Simulation summary

[r²SCAN ΔSCF on HSE06 geometries] Al₂O₃-on-GaN heterostructure with (0001) substrate orientation, added O atom (bonded to 3 Ga at 1.91 Å; 1.2 Å into the GaN from the interface at the N face (000-1) of GaN) at an N dangling bond (backed by three Ga) with O in place of the N (charge 0; 1.2 Å into the GaN from the interface at the N face (000-1) of GaN) in a stack (remark: atoms' shifts narrowly missed their lab check; one small model of the interface; the glass has partly ordered; includes this model's interface dipole): ΔBE(O 1s) vs. the interior mean of defect-free amorphous Al₂O₃ = -0.33 eV
[LAK on r²SCAN geometries] GaAlAs2 (P-4m2) with Si on 6.25% of the As sites (1.4×10²¹ cm⁻³), ordered alloy, periodic array of neutral dopants, at the undoped r2SCAN lattice, no spin-orbit coupling (remark: not checked against measurements): ε_v − ε_F = 0.232 eV, E_C − E_F = 1.943 eV
[PBEsol] cobalt aluminide (CoAl) (Pm3̄m), biaxial tension, ε_xx = ε_yy, σ_zz = 0, z ⊥ (100): mean in-plane true stress σ_∥ (biaxial ε = 0.8%) = 2.63 GPa, mean in-plane true stress σ_∥ (biaxial ε = 2%) = 6.57 GPa, mean in-plane true stress σ_∥ (biaxial ε = 4%) = 12.4 GPa
[r2SCAN] disilicon dinitride oxide (Si₂N₂O) (Cmc2₁), carbon–aluminum defect pair (C_N–Al_Si), charge 0, atom: Al with 1 O at 1.69 Å, 2 N at 1.81 to 1.83 Å and 1 C at 1.96 Å, part of the defect: ground-state Bader charge of Al = 2.42 e
[HSE06] rhombohedral lanthanum aluminate, interstitial iron (Feᵢ) (remark: a lower state may be missing; this method missed its lab check on levels): ZPL (h⁺ capture at q = +1) = 2.99 eV, relaxation energy for hole capture in charge state +1 = 0.96 eV, avg. phonon energy (h⁺ capture at q = +1) = 65 meV, lower bound on the HR factor for hole capture at charge +1 = 14.8, classical energy barrier for hole capture by multiphonon emission at charge +1 = 1.08 eV, PL peak position for radiative hole capture by the +1 charge state = 2.04 eV
[r²SCAN with a full core hole] amorphous In-Ga oxide (In:Ga = 1:2), O atom (neighbours Ga at 1.80 Å (which has 5 O), Ga at 1.89 Å (6 O), In at 2.14 Å (6 O)), defect-free, quenched sample 2, 1 eV broadening, energy scale calibrated to ZnO's measured peak (remark: such values missed their lab check; a learned potential made the glass): leading-edge position of the O K-edge XAS at σ_abs = 0.25 Mb = 532.45 eV, O K-edge XAS centroid (528–548 eV) = 539.11 eV, O K-edge XAS peak position (1st of 3 peaks) = 534.8 eV, photon energy of O K-edge absorption peak 2 of 3 = 536.7 eV, E_peak (O K-edge absorption, peak 3 of 3) = 539.3 eV
[transition-state theory with Eckart tunneling on PBE0-D3(BJ)//ωB97X-D3(BJ)] SiF₃CH₂CH₃ + Zn(C₂H₅)₂ → SiF₂(CH₂CH₃)₂ + Zn(C₂H₅)F (gas-phase ligand exchange) (remark: not checked against measurements): log₁₀[k_∞(100 °C)/(cm³ molec⁻¹ s⁻¹)] = -30.6, log₁₀[k_∞(200 °C)/(cm³ molec⁻¹ s⁻¹)] = -27.5, log₁₀[k_∞(300 °C)/(cm³ molec⁻¹ s⁻¹)] = -25.5, log₁₀[k_∞(400 °C)/(cm³ molec⁻¹ s⁻¹)] = -24.0
[collision-limit rate theory on PW6B95-D3(BJ)//ωB97X-D3(BJ)] Ga(C₂H₅)₂F + Zn(C₂H₅)₂ → Ga(C₂H₅)₃ + Zn(C₂H₅)F (gas-phase ligand exchange) (remark: not checked against measurements; no saddle was found, and the real rate may be far lower): upper bound on log10(k_∞/cm³ molecule⁻¹ s⁻¹) at 100 °C = -12.3, upper bound on log10(k_∞/cm³ molecule⁻¹ s⁻¹) at 200 °C = -11.8, upper bound on log10(k_∞/cm³ molecule⁻¹ s⁻¹) at 300 °C = -11.4, upper bound on log10(k_∞/cm³ molecule⁻¹ s⁻¹) at 400 °C = -11.2
[HSE06] cubic dysprosium oxide, interstitial iron (Feᵢ) (remark: a lower state may be missing; a charge may not be stable; this method missed its lab check): q_min (lowest stable charge state) = -1 e
[ωB97X-D3(BJ)] the transition state of the gas-phase ligand exchange SiH2I2 + TiCl4 → SiHClI2 + TiHCl3, singlet path: Ti···H separation in the nascent bond = 1.80 Å, Mayer bond order (MBO) of the Ti–H bond being formed = 0.43
[PBEsol] lone Fe adatom on the H-terminated diamond(111) surface, one H per top-layer C atom (remark: the same calculation in r2SCAN+rVV10 missed its lab check on barriers): surface migration energy by the hopping mechanism, easiest direction = 0.012 eV
[PBEsol on r²SCAN geometries] InP (F-43m), Fe on In's site at the antiphase boundary on (110), after sliding sideways from the ideal structure, charge 0 (remark: not checked against measurements; the reference site may not be converged; the guest's magnetic state differs between sites): E_seg at the site nearest the fault plane, negative for binding = -0.146 eV, ΔE_seg at the r2SCAN-preferred site near the fault (not the lowest-energy site in the present method), negative if bound = -0.058 eV
[detailed balance with unit sticking on r²SCAN+rVV10//rev-vdW-DF2] SiBr₂Cl₂ adsorbed on Si-terminated ZrSi₂(021) (axes c < a < b) (remark: the same calculation in rev-vdW-DF2 missed its lab check on binding energies): common logarithm of the desorption rate coefficient k_des in s⁻¹ at 200 °C = 12.7, common logarithm of the desorption rate coefficient k_des in s⁻¹ at 300 °C = 13.3, common logarithm of the desorption rate coefficient k_des in s⁻¹ at 400 °C = 13.7
[PBEsol + harmonic transition-state theory on rescaled r²SCAN geometries and vibrations] an extra F atom in amorphous Hf41Si11N48, mean over cells, no tunneling (remark: not checked against measurements; a most stable site has a host atom moved to another place, and a lower one may have been missed; mostly host atoms move at a saddle, so the prefactor is poor; for H in metallic glasses such barriers are mostly above the measured ones; a learned potential made the glass; may be off by several orders of magnitude): log10 diffusivity (m²/s, 25 °C) = -49.1, log10 diffusivity (m²/s, 100 °C) = -40.6, log10 diffusivity (m²/s, 400 °C) = -25.5
[r²SCAN+rVV10 on rescaled rev-vdW-DF2 geometries] layer of atomic N on the Si-terminated MnP-type RhSi(011) surface, b < a < c, 10.1 × 10¹⁴ cm⁻² N (remark: the same calculation in rev-vdW-DF2 missed its lab check on pure metals; metastable, as a structure with a displaced host atom lies over 1 eV lower): layer adsorption energy per N atom, referenced to NH₃(g) minus 3/2 H₂(g), exothermic negative = 1.43 eV
[harmonic transition-state theory on RPBE//rev-vdW-DF2] reaction IrCp(CO)* → Ir(CO)* + (Cp)* on Ir(100): log10 of the reverse reaction rate per site in s⁻¹ at unit coverages and 300 °C = 0.4
[r²SCAN+rVV10] initially bare α-Al2O3(1-102), after replacing 8.2 O per nm² by 2 F each, 1.22 nm² cell (remark: a rebuilt layer, which a real surface needn't reach): E_HOMO of the slab's top half (vs. vacuum level) = -9.14 eV, E_CBM − E_vac for the slab's top half = -2.69 eV
[PW6B95-D3(BJ)//ωB97X-D3(BJ)] Ta(CH₃)₃Cl₂ + Ga(CH₃)₃ → Ta(CH₃)₄Cl + Ga(CH₃)₂Cl (gas-phase ligand exchange) (remark: not checked against measurements; a lower saddle may exist): H(TS) − ΣH(isolated starting reactants) at 298 K for step 1 of 2 on the singlet path = 7.4 kJ/mol
[r2SCAN] a-InGaZnO (In:Ga:Zn = 1:3:6), O atom (bonded to 2 Ga and 2 Zn; 3.18 Å from the defect) at an O vacancy (charge 0; the missing O was bonded to 2 Ga and 1 Zn; nearest metals Ga at 1.5 Å, Ga at 1.6 Å, Zn at 2.4 Å, Ga at 3.3 Å and Zn at 3.5 Å) (remark: such values missed their lab check; a learned potential made the glass): ¹⁷O QCC (C_Q) = 2.36 MHz, EFG asymmetry parameter η = 0.26
[HSE06] aluminum nitride (AlN), titanium–sulfur defect pair (Ti_Al–S_N), charge +1, spin 1/2, about Cs symmetry, nucleus: Al with 4 N at 1.85 to 1.94 Å, 2.72 Å from the atom with the most spin (remark: the isotropic part lacks core polarization): smallest-magnitude principal value of the ²⁷Al hyperfine tensor = -0.34 MHz, ²⁷Al principal hyperfine constant A_ii (middle in magnitude) = -2.62 MHz, largest-magnitude principal value of the ²⁷Al hyperfine tensor = -3.21 MHz
[HSE06] rutile tin dioxide, chromium incorporated on the tin sublattice (Cr_Sn), charge 0, spin 1, about D2h symmetry, nucleus: Cr with 6 O at 1.93 to 1.96 Å, part of the defect and with the most spin (remark: transition-metal guests' couplings missed their lab check; the orbital term is left out, and may be large): ⁵³Cr isotropic HFCC a_iso = 29.3 MHz, axial part (A∥ − A_iso)/2 of the ⁵³Cr hyperfine tensor = -9.50 MHz
[r²SCAN on r²SCAN+rVV10 geometries] monoclinic HfO₂(001) after amination, with bridge-bonded NH₂ at 3.8 nm⁻² and bridge-bonded OH at 3.8 nm⁻², surface N atom (bonded to H and 2 Hf, and to Mo of the adsorbate; 0.1 Å above the adsorbate-free surface's top heavy atom) beside the adsorbed product of the step N-H* + MoO2Cl2 → N-MoO2Cl* + HCl, at a coverage of 0.95/nm² (remark: the surface is metastable, as it has a lower form; the product may have lower forms): ground-state Bader charge of N = -1.40 e, QTAIM charge of N in the presence of the core hole, including the hole's charge = -1.29 e
[r²SCAN+rVV10//rev-vdW-DF2] MoH2(EtCp)2 adsorbed on Mo(110) precovered with 1.7 (EtCp) per nm², 1.75 nm² of surface per periodic cell (remark: the same calculation in rev-vdW-DF2 missed its lab check on clean surfaces; an adsorbate's ring lies on the surface, and has nearly left its metal): adsorption energy E_ads (negative = bound) = -4.41 eV
[r²SCAN+rVV10] Al(111) clean surface, reaction MoO2Cl2 → MoOCl2* + O* (dissociative adsorption), cell cross-section 1.10 nm² parallel to the surface (remark: this method missed its lab check on barriers; a barrierless path may exist; a higher saddle may lie on the way; a lower path may exist; other bonds change too; the saddle covers only a later part of the step; the saddle covers only part of the step): reverse reaction barrier = 1.14 eV
[PBE0-D3(BJ)/SMD//B3LYP-D4] aq. H₂O₂ oxidation of Si(GeH₃)(OH)₂-GeH₃ (Si-Ge bond, SiGe cluster model), 2 extra explicit H2O, [etchant] = 1 M, one-step oxidation, not the lowest path found (remark: this method missed its lab check; ωB97M-V's barriers for Ge and SiGe are far above those from measured etch rates): Gibbs free energy barrier at 25 °C (largest rise from the reactants or any preceding minimum) = 86.1 kJ/mol
[transition-state theory with Eckart tunneling on ωB97M-V//ωB97X-D3(BJ)] the gas-phase protolysis AlH(CH3)2 + CH3CH(CH3)OH → AlH(CH3CH(CH3)O)(CH3) + CH4 (remark: this method missed its lab check on rates; overstated, as the saddle lies below the reactants): log₁₀[k_∞(100 °C)/(cm³ molec⁻¹ s⁻¹)] = -12.6, log₁₀[k_∞(200 °C)/(cm³ molec⁻¹ s⁻¹)] = -13.2, log₁₀[k_∞(300 °C)/(cm³ molec⁻¹ s⁻¹)] = -13.6, log₁₀[k_∞(400 °C)/(cm³ molec⁻¹ s⁻¹)] = -13.8
[RPBE on r²SCAN geometries] Ta₄N₅ (I4/m), interstitial niobium (Nbᵢ) (remark: not checked against measurements): heat of solution of Nb from bulk niobium = 0.78 eV
[r2SCAN] monoclinic ZrO2 (P21/c), Cl on O's site next to Sr on Zr's site, in its lowest form at each charge (remark: not checked against measurements): lowest principal value of the elastic dipole tensor for q = -1, E_F = E_VBM (positive = expansive) = 8.9 eV, intermediate principal value of the force dipole tensor (elastic dipole, positive for dilation of the crystal) in the -1 charge state, E_F at the valence band top = 22.9 eV, largest principal elastic dipole component, q = -1, Fermi level referenced to and set at the VBM (positive sign for lattice dilation) = 37.5 eV
[harmonic transition-state theory on rev-vdW-DF2] transfer of one iodine atom from AlI₃* to the surface, leaving AlI₂*, on Cl-modified NiAl(110) (Al/Ni-terminated, 7.5 preadsorbed Cl/nm²), 0.94 nm² of surface per periodic cell (remark: this method missed its lab check on clean surfaces' barriers; the saddle has no imaginary mode on a rigid slab; any barrier to entering the layer is left out; may be too fast, as any rise to the separated fragments isn't counted): log10 of the reactive sticking coefficient at 300 °C, neglecting site blocking by the layer = 0.0
[r²SCAN+rVV10] α-cristobalite SiO₂(101) with a single-silanol density of 4.9 nm⁻², gain peak (mostly the antisymmetric C-H stretch of CH3 bonded to C) in the infrared difference spectrum (after less before, reacting groups only, field normal to the surface, 20 cm-1 line width) of the step O-H* + Hf(OiPr)4 → O-Hf(OiPr)3* + iPrOH, cell covering 1.6 square nanometres (remark: not checked against measurements; the product may have lower forms): infrared intensity per cell of a single line as high as the gain peak = 52 km/mol
[RPBE//rev-vdW-DF2] surface step Ru(C₂H₅)F₄* + H* → RuF₄* + C₂H₆* on the Al/Ru-terminated (110) face of RuAl (remark: only an estimate, as no saddle converged): activation barrier from reactants adsorbed at infinite separation = 1.98 eV
[r²SCAN+rVV10] bare β-Si₃N₄ (0001) surface, C atom (in C8H12Pt; bonded to 3 H and Pt; C-Pt 2.05 Å) of reacted Pt(MeCp)Me3 (split into C9H15Pt (on N and Si) and H (on N)), at a coverage of 0.67/nm² (remark: the surface is metastable, as it has a lower form; other products may be lower): shortest C-H bond distance = 1.09 Å, length of the longest carbon–hydrogen bond = 1.10 Å, z coordinate relative to the highest non-hydrogen atom of the slab without adsorbate = 3.8 Å